Formula; System; Theory; Remark; Electric quadrupole interaction constant C_Q(⁶⁷Zn) [MHz]; Quadrupolar asymmetry parameter ηQ
InGaZnO4 in the amorphous state; "Zn atom (bonded to 5 O; 3.31 Å from the defect) at an O vacancy holding one H (charge +1; as H on metal; the missing O was bonded to 2 Ga and 1 Zn; nearest metals Ga at 1.9 Å, Zn at 2.4 Å, Ga at 2.9 Å, Ga at 3.0 Å and In at 3.5 Å)"; r2SCAN; "such values missed their lab check; a learned potential made the glass; the sign means little, as η is near 1"; -9.8; 0.93